monoclinic ordered In0.5Ga1.5O3 (Cm, no. 8); SevenNet-0 (machine-learned potential); atomic volume: 12.3 Å3/atom